Computed values

At the PBE0-D3(BJ) level, gaseous [YBr3]2 shows a shortest Y-Br distance (centre to ligand) of 2.569 Å, a longest Y-Br distance (centre to ligand) of 2.778 Å, an intrinsic atomic orbital charge on the central Y of 1.06 e, a Bader charge on the central Y of 2.05 e and a distance between the two central atoms of 4.007 Å.